First-principles data

| Formula | Symmetry | Method | Result |
|---|---|---|---|
| perovskite RhCaO3 | - | r²SCAN | ρλ along the worst axis 40.4 ×10⁻¹⁶ Ω m²; charge-current spin polarization P_j -100 % |
| RhCoBaGe2 | I-4m2 | r²SCAN | ρλ along the worst axis 37.7 ×10⁻¹⁶ Ω m² |
| Ba8RhPt2In | P2/m | r²SCAN | ρλ along the worst axis 66.9 ×10⁻¹⁶ Ω m² |
| Ga5CuPd6 | P2/m | r²SCAN | ρλ along the worst axis 9.39 ×10⁻¹⁶ Ω m² |
| Hf3ScTe8 | R-3m | r2SCAN+rVV10 | ρλ along the worst axis 96.3 ×10⁻¹⁶ Ω m² |
| ZnAuAg2 | I4/mmm | r²SCAN | ρλ along the worst axis 11.2 ×10⁻¹⁶ Ω m² |
| AgPt2Hf | P4/mmm | r²SCAN | ρλ along the worst axis 30.4 ×10⁻¹⁶ Ω m² |
| Al3Ca2Ge | R-3m | r²SCAN | ρλ along the worst axis 16.1 ×10⁻¹⁶ Ω m² |
| InGa2Sn2 | P4/mbm | r²SCAN | ρλ along the worst axis 11.5 ×10⁻¹⁶ Ω m² |
| BaSr2In2 | P4/mbm | r²SCAN | ρλ along the worst axis 43.9 ×10⁻¹⁶ Ω m²; charge-current spin polarization P_j -16 % |
| HfPd3Al2 | P-3m1 | r²SCAN | ρλ along the worst axis 19.3 ×10⁻¹⁶ Ω m² |
| Au2PdSr2Ba2 | C2/m | r²SCAN | ρλ along the worst axis 39.1 ×10⁻¹⁶ Ω m² |
| IrMgAs | P-62m | r²SCAN | ρλ along the worst axis 115 ×10⁻¹⁶ Ω m² |
| WTa14Zr | Cmmm | r²SCAN | ρλ along the worst axis 7.90 ×10⁻¹⁶ Ω m² |
| ordered Hf0.75Ti0.25As | P3m1 | r²SCAN | ρλ along the worst axis 48.3 ×10⁻¹⁶ Ω m² |
| Y2CuGe3 | Fmmm | r²SCAN | ρλ along the worst axis 30.9 ×10⁻¹⁶ Ω m² |
| L10 PtFe | P4/mmm | r²SCAN | ρλ along the worst axis 9.73 ×10⁻¹⁶ Ω m²; charge-current spin polarization P_j 33 % |
| Al11RhMg17 | Cm | r²SCAN | ρλ along the worst axis 24.0 ×10⁻¹⁶ Ω m² |
| In2RhY6 | P-62m | r²SCAN | ρλ along the worst axis 48.7 ×10⁻¹⁶ Ω m²; charge-current spin polarization P_j 11 % |
| Ir3Ti2Mg | P4/mmm | r²SCAN | ρλ along the worst axis 22.4 ×10⁻¹⁶ Ω m² |
| Ba2CoIrGa6 | R-3m | r²SCAN | ρλ along the worst axis 73.9 ×10⁻¹⁶ Ω m² |
| Pt10YCa | Pmmm | r²SCAN | ρλ along the worst axis 13.5 ×10⁻¹⁶ Ω m² |
| CaAg2Ge2 | P4/nmm | r²SCAN | ρλ along the worst axis 20.2 ×10⁻¹⁶ Ω m² |
| PdY2 | I4/mmm | r²SCAN | ρλ along the worst axis 17.1 ×10⁻¹⁶ Ω m²; charge-current spin polarization P_j 2 % |
| Ga3Co2Y2 | C2/m | r²SCAN | ρλ along the worst axis 28.0 ×10⁻¹⁶ Ω m² |
| In12AgLa3 | P4/mmm | r²SCAN | ρλ along the worst axis 27.5 ×10⁻¹⁶ Ω m² |
| SrNiGe3 | I4mm | r²SCAN | ρλ along the worst axis 19.9 ×10⁻¹⁶ Ω m² |
| ZnIrRhCa2 | Imm2 | r²SCAN | ρλ along the worst axis 36.1 ×10⁻¹⁶ Ω m²; charge-current spin polarization P_j -4 % |
| ZnRhMg2Ba | P4/mmm | r²SCAN | ρλ along the worst axis 18.0 ×10⁻¹⁶ Ω m² |
| Ba2Au3Ge5 | Ibam | r²SCAN | ρλ along the worst axis 51.4 ×10⁻¹⁶ Ω m² |
| In4Ag8Ba | I4/mmm | r²SCAN | ρλ along the worst axis 19.5 ×10⁻¹⁶ Ω m² |
| Ir3La8Te4Se | R-3m | r2SCAN+rVV10 | ρλ along the worst axis 39.6 ×10⁻¹⁶ Ω m²; charge-current spin polarization P_j -8 % |